Within hybrid DFT (HSE06), In replacing Cd (In$_{Cd}$) in defect chalcopyrite Al$_{2}$CdTe$_{4}$ is found to have a trap level E$_{t}$ − E$_{v}$ (1+/0) of 1.90 eV, a trap depth E$_{c}$ − E$_{t}$ (1+/0) of 0.68 eV, a trap level E$_{t}$ − E$_{v}$ (0/1−) of 1.92 eV and a trap depth E$_{c}$ − E$_{t}$ (0/1−) of 0.65 eV.

Si replacing Nb (Si$_{Nb}$) in B-Nb$_{2}$O$_{5}$ [No. 15] was studied in DD-RSH-CAM, where its trap level E$_{t}$ − E$_{v}$ (3+/1−) equals 2.47 eV and its trap depth E$_{c}$ − E$_{t}$ (3+/1−) equals 2.43 eV.

Within hybrid DFT (HSE06), interstitial H (H$_{i}$) in CuPN$_{2}$ [No. 122] is found to have a trap level E$_{t}$ − E$_{v}$ (1+/1−) of 2.11 eV and a trap depth E$_{c}$ − E$_{t}$ (1+/1−) of 1.17 eV.

A lanthanum–oxygen divacancy (V$_{La}$–V$_{O}$) in A-type La$_{2}$O$_{3}$ was studied in hybrid DFT (HSE06) (remark: v_La–v_O(-5) may not be converged), where its trap level E$_{t}$ − E$_{v}$ (3−/5−) equals 5.27 eV and its trap depth E$_{c}$ − E$_{t}$ (3−/5−) equals 0.04 eV.

Within DD-RSH-CAM, Sb replacing Ge (Sb$_{Ge}$) in kyanite-type Al$_{2}$GeO$_{5}$ (site multiplicity 2, Wyckoff letter i, coordinates 0.21, 0.7, 0.07) is found to have a trap level E$_{t}$ − E$_{v}$ (1+/0) of 5.69 eV, a trap depth E$_{c}$ − E$_{t}$ (1+/0) of 2.43 eV, a trap level E$_{t}$ − E$_{v}$ (0/1−) of 5.91 eV and a trap depth E$_{c}$ − E$_{t}$ (0/1−) of 2.21 eV.

Fe replacing Na (Fe$_{Na}$) in PbNaB$_{5}$O$_{9}$ [No. 14] was studied in DD-RSH-CAM (remark: further charges may be stable), where its trap level E$_{t}$ − E$_{v}$ (0/2−) equals 6.99 eV, its trap depth E$_{c}$ − E$_{t}$ (0/2−) equals 0.86 eV, its trap level E$_{t}$ − E$_{v}$ (2−/3−) equals 7.07 eV and its trap depth E$_{c}$ − E$_{t}$ (2−/3−) equals 0.77 eV.

F replacing Se (F$_{Se}$) in ordered Mg$_{0.25}$Zn$_{0.75}$Se [No. 215] was studied in hybrid DFT (HSE06), where its trap level E$_{t}$ − E$_{v}$ (1+/1−) equals 2.34 eV and its trap depth E$_{c}$ − E$_{t}$ (1+/1−) equals 0.29 eV.

Within r2SCAN+rVV10 with HSE06 band edges, antisite Sb on the P sublattice (Sb$_{P}$) in Ca$_{6}$Sb$_{2}$AsP [No. 14] is found to have a trap level E$_{t}$ − E$_{v}$ (1+/0) of 0.20 eV and a trap depth E$_{c}$ − E$_{t}$ (1+/0) of 1.50 eV.

Within hybrid DFT (HSE06), a vacancy on the S sublattice (V$_{S}$) in orpiment (As$_{2}$S$_{3}$) (4e Wyckoff site, (x, y, z) = (0.39, 0.62, 0.9)) (remark: further charges may be stable) is found to have a trap level E$_{t}$ − E$_{v}$ (2+/0) of 0.52 eV, a trap depth E$_{c}$ − E$_{t}$ (2+/0) of 2.20 eV, a trap level E$_{t}$ − E$_{v}$ (0/2−) of 2.30 eV and a trap depth E$_{c}$ − E$_{t}$ (0/2−) of 0.43 eV.

Within hybrid DFT (HSE06), the Be-P pair (Be$_{C}$–P$_{C}$) in cubic diamond (C) is found to have a trap level E$_{t}$ − E$_{v}$ (1+/0) of 1.20 eV, a trap depth E$_{c}$ − E$_{t}$ (1+/0) of 4.10 eV, a trap level E$_{t}$ − E$_{v}$ (0/1−) of 1.76 eV and a trap depth E$_{c}$ − E$_{t}$ (0/1−) of 3.54 eV.

F replacing S (F$_{S}$) in Cd$_{2}$HgS$_{3}$ [No. 9] (4a (0.37, 0.42, 0.12)) was studied in r2SCAN+rVV10 with HSE06 band edges, where its trap level E$_{t}$ − E$_{v}$ (1+/1−) equals 1.38 eV and its trap depth E$_{c}$ − E$_{t}$ (1+/1−) equals 0.14 eV.

Within hybrid DFT (HSE06), Mg replacing Cu (Mg$_{Cu}$) in stannite SnCdCu$_{2}$S$_{4}$ [No. 121] is found to have a trap level E$_{t}$ − E$_{v}$ (1+/0) of 1.17 eV and a trap depth E$_{c}$ − E$_{t}$ (1+/0) of 0.01 eV.

A vacancy on the Mg sublattice (V$_{Mg}$) in BeMgS$_{2}$ [No. 122] was studied in r2SCAN with HSE06 band edges, where its trap level E$_{t}$ − E$_{v}$ (2+/0) equals 1.02 eV, its trap depth E$_{c}$ − E$_{t}$ (2+/0) equals 3.16 eV, its trap level E$_{t}$ − E$_{v}$ (1−/2−) equals 2.11 eV and its trap depth E$_{c}$ − E$_{t}$ (1−/2−) equals 2.07 eV.

Within r2SCAN with HSE06 band edges, Zr replacing Y (Zr$_{Y}$) in YB$_{3}$O$_{6}$ [No. 72] is found to have a trap level E$_{t}$ − E$_{v}$ (1+/0) of 4.44 eV and a trap depth E$_{c}$ − E$_{t}$ (1+/0) of 2.49 eV.

Within hybrid DFT (HSE06), a Si self-interstitial (Si$_{i}$) in sillimanite (Al$_{2}$SiO$_{5}$) is found to have a trap level E$_{t}$ − E$_{v}$ (3−/4−) of 6.87 eV and a trap depth E$_{c}$ − E$_{t}$ (3−/4−) of 0.20 eV.

A vacancy on the Ru sublattice (V$_{Ru}$) in RuAsTe [No. 14] was studied in hybrid DFT (HSE06) (remark: further charges may be stable), where its trap level E$_{t}$ − E$_{v}$ (0/1−) equals 0.75 eV, its trap depth E$_{c}$ − E$_{t}$ (0/1−) equals 0.89 eV, its trap level E$_{t}$ − E$_{v}$ (1−/2−) equals 1.04 eV and its trap depth E$_{c}$ − E$_{t}$ (1−/2−) equals 0.60 eV.

Li replacing Zn (Li$_{Zn}$) in ZnCd$_{2}$Te$_{2}$Se [No. 36] was studied in hybrid DFT (HSE06), where its trap level E$_{t}$ − E$_{v}$ (0/1−) equals 0.06 eV and its trap depth E$_{c}$ − E$_{t}$ (0/1−) equals 1.69 eV.

Within r2SCAN+rVV10 with HSE06 band edges, C replacing Sb (C$_{Sb}$) in SnZnSbAs [No. 9] is found to have a trap level E$_{t}$ − E$_{v}$ (0/1−) of 0.01 eV and a trap depth E$_{c}$ − E$_{t}$ (0/1−) of 0.50 eV.

The Ba-H pair (Ba$_{Hf}$–H$_{i}$) in monoclinic HfO$_{2}$ [No. 14] was studied in PBE0 (remark: the host may rearrange around Ba_Hf–H_i(+1)), where its trap level E$_{t}$ − E$_{v}$ (1+/1−) equals 1.77 eV.

Within hybrid DFT (HSE06), interstitial O in magnesite (MgCO3) [R-3c] is found to have a trap level E$_{t}$ − E$_{v}$ (1+/0) of 0.77 eV, a trap depth E$_{c}$ − E$_{t}$ (1+/0) of 6.39 eV, a trap level E$_{t}$ − E$_{v}$ (0/2−) of 3.69 eV and a trap depth E$_{c}$ − E$_{t}$ (0/2−) of 3.47 eV.

Ga replacing Ge (Ga$_{Ge}$) in K$_{2}$GeI$_{6}$O$_{18}$ [No. 148] was studied in hybrid DFT (HSE06), where its trap level E$_{t}$ − E$_{v}$ (3+/1−) equals 0.88 eV and its trap depth E$_{c}$ − E$_{t}$ (3+/1−) equals 3.65 eV.

Within r2SCAN+rVV10 with HSE06 band edges, F replacing Se (F$_{Se}$) in orthorhombic InLiSe$_{2}$ (4a (0.08, 0.12, 0.37)) is found to have a trap level E$_{t}$ − E$_{v}$ (1+/1−) of 1.58 eV and a trap depth E$_{c}$ − E$_{t}$ (1+/1−) of 1.08 eV.

Within DD-RSH-CAM, interstitial H (H$_{i}$) in WLi$_{4}$O$_{5}$ [No. 2] (remark: further charges may be stable) is found to have a trap level E$_{t}$ − E$_{v}$ (1+/0) of 4.92 eV, a trap depth E$_{c}$ − E$_{t}$ (1+/0) of 1.72 eV, a trap level E$_{t}$ − E$_{v}$ (0/1−) of 6.62 eV and a trap depth E$_{c}$ − E$_{t}$ (0/1−) of 0.02 eV.

The Sc-Ti pair (Sc$_{Hf}$–Ti$_{Hf}$) in ordered Hf$_{0.5}$Zr$_{0.5}$O$_{2}$ [No. 7] (ordered alloy) was studied in PBE0 (remark: the host may rearrange around Sc_Hf–Ti_Hf(+1); the host may rearrange around Sc_Hf–Ti_Hf(+2)), where its trap level E$_{t}$ − E$_{v}$ (2+/1+) equals 0.81 eV.